monoclinic Fe10 Ir3 Y5 in C2/m, no. 12
functional: DFT-PBE
magnetization M: 1.21 μ_B/atom

cubic Ac3 Au3 Sb4 in I-43d, no. 220
functional: DFT-r2SCAN
mean atomic volume: 28.6 Å³/atom

Bi3O4Cl in C2/c
functional: DFT-r2SCAN
magnetization M: 0.00 μ_B/atom

hexagonal Ba1 Bi1 Li1 in P-6m2, no. 187
functional: DFT-r2SCAN
magnetization M: 0.00 μ_B/atom

orthorhombic As2 Ga1 Na1 Rb2 in Ibam, no. 72
functional: DFT-HSE06
computed smallest direct gap: 1.55 eV

rhombohedral C1 Ga1 Ta2 in R3m, no. 160, (01-18) surface plane
functional: DFT-r2SCAN
surface energy γ: 2.45 J/m^2

Mn2FeCl6 in P42/mnm, transition: Néel
functional: r2SCAN+U+rVV10 fit to orders, Monte Carlo
Néel temperature TN from a fit to the energies of magnetic orderings: 106 K

MgPtGe in F-43m
functional: DFT-r2SCAN
incompressibility: 110 GPa